Within r2SCAN meta-GGA, Al2Cr2C3 (C2/m) is found to have a mean Al-site bond distance (CN = 5) of 2.134 Å.